Computed values

r²SCAN+rVV10 run on C₂H₇N₄NaO₂ in No. 62 finished: average atomic basin volume of sodium from Bader analysis = 8.6 Å3, average atomic basin volume of carbon from Bader analysis = 8.3 Å3, average atomic basin volume of oxygen from Bader analysis = 18.4 Å3, average atomic basin volume of nitrogen from Bader analysis = 12.8 Å3, average atomic basin volume of hydrogen from Bader analysis = 3.6 Å3